Task: estimate the r2SCAN result for an O atom (bonded to 3 In; 3.17 Å from the defect) at an O vacancy (charge 0; the missing O was bonded to 2 In and 1 Ga; nearest metals Ga at 1.7 Å, In at 1.9 Å, In at 2.7 Å, In at 3.5 Å and In at 3.6 Å) in amorphous InGaZnO4 (a-InGaZnO4) (remark: such values missed their lab check; a learned potential made the glass).
Answer: quadrupole coupling C_Q of ¹⁷O 5.46 MHz and field-gradient asymmetry η 0.70